Simulation summary

## Nb4InGaB2 (space group P-6m2), Pb substituting for In, 1 in 4
optB88-vdW results
density of states within about 0.4 eV of the Fermi level: 0.351 states/eV per atom

## TiTaW2 (space group P4mm), neutral H interstitial, 32-atom cell
SOGGA results
density of states within about 0.4 eV of the Fermi level: 1.042 states/eV per atom

## LaAu3As2 (space group P-1), Lu on the La site (Lu_La), 1 out of 4
HSE06 results
density of states within about 0.4 eV of the Fermi level: 0.123 states/eV per atom

## Ti3AlO (space group Cmcm), neutral Al-on-Ti antisite defect (Al_Ti) (15-fold site), 30-atom simulation cell
HSE06 results
density of states within about 0.4 eV of the Fermi level: 0.412 states/eV per atom

## BaZn2Al (space group R3m), neutral Zn monovacancy (V_Zn) (site 1 of 2), 32-atom simulation cell
r²SCAN results
density of states within about 0.4 eV of the Fermi level: 0.614 states/eV per atom

## NbPdGe (space group P-62m), neutral H interstitial (H_i), 27-atom simulation cell
r2SCAN+SOC results
density of states within about 0.4 eV of the Fermi level: 0.634 states/eV per atom

## Au3Ag2In4 (space group P3m1)
r²SCAN results
density of states within about 0.4 eV of the Fermi level: 0.339 states/eV per atom

## Zr5Ge3 (space group P6_3/mcm), Ta on the Zr site (Ta_Zr) (15-fold site), 1 out of 20
r²SCAN results
density of states within about 0.4 eV of the Fermi level: 0.528 states/eV per atom

## V4InC2Sb (space group P-6m2), Hg on the In site (Hg_In), 1 out of 4
r2SCAN+SOC results
density of states within about 0.4 eV of the Fermi level: 0.744 states/eV per atom

## V3Mo (space group Fm-3m), Ti on the Mo site (Ti_Mo), 1 out of 8
r²SCAN results
density of states within about 0.4 eV of the Fermi level: 1.383 states/eV per atom

## CoTeS2 (space group R-3m), neutral Co-on-S antisite defect (Co_S), 28-atom simulation cell
HSE06 results
density of states within about 0.4 eV of the Fermi level: 0.219 states/eV per atom

## Ge6Si5C3 (space group Cm), B on the C site (B_C) (next to 4 Ge), 1 out of 6
HSE06 results
density of states within about 0.4 eV of the Fermi level: 0.076 states/eV per atom

## La3Rh2PtSn3 (space group P31m), neutral Sn monovacancy (V_Sn), 27-atom simulation cell
PBEsol results
density of states within about 0.4 eV of the Fermi level: 0.574 states/eV per atom

## WPt2 (space group Immm), In substituting for Pt, 10% In
PBEsol results
density of states within about 0.4 eV of the Fermi level: 0.551 states/eV per atom

## Mo3VS6Se2 (space group Cm), neutral vanadium-on-Mo antisite defect (next to 6 S), 24-atom simulation cell
r2SCAN+rVV10 results
density of states within about 0.4 eV of the Fermi level: 0.271 states/eV per atom
spin polarisation near the Fermi level: -26.35 %
net spin moment of the cell: 2.178 μB
largest spin moment on one atom: 0.725 μB

## Zr3GeN (space group Cmcm), O substituting for N, 1 in 6
r2SCAN+D3(BJ)-ATM results
density of states within about 0.4 eV of the Fermi level: 0.413 states/eV per atom

## HfRhNiSn (space group F-43m)
LAK results
density of states within about 0.4 eV of the Fermi level: 0.622 states/eV per atom

## TaVMo6 (space group P4/mmm), Sc substituting for Ta, 1 in 4
r2SCAN+SOC results
density of states within about 0.4 eV of the Fermi level: 0.562 states/eV per atom

## Ca2S (space group R-3m)
r2SCAN-L results
density of states within about 0.4 eV of the Fermi level: 0.429 states/eV per atom

## Pd2AuSn4 (space group R-3m), neutral Sn vacancy (6-fold site), 28-atom cell
PBEsol results
density of states within about 0.4 eV of the Fermi level: 0.378 states/eV per atom

## MgCuPI (space group Pmm2)
LDA results
density of states within about 0.4 eV of the Fermi level: 0.465 states/eV per atom

## La3Au8Al3 (space group P-1), neutral Au monovacancy (V_Au) (site 3 of 4), 28-atom simulation cell
WC results
density of states within about 0.4 eV of the Fermi level: 0.559 states/eV per atom

## YRhGa (space group Pnma), neutral Rh monovacancy (V_Rh), 24-atom simulation cell
SG4 results
density of states within about 0.4 eV of the Fermi level: 0.592 states/eV per atom

## Pd4PtNiGe3 (space group P1), neutral Pt-on-Ge antisite defect (Pt_Ge) (site 3 of 3), 27-atom simulation cell
r2SCAN+SOC results
density of states within about 0.4 eV of the Fermi level: 0.435 states/eV per atom